Calculations on KInP2S7 [C2] (at 0.5 GPa) with evGW@r2SCAN yield a theoretical band gap of 4.11 eV.
Calculations on Sn5SiN8 [R-3m] (on the lattice of Sn5GeN8) with PBE0 yield a theoretical band gap of 2.06 eV.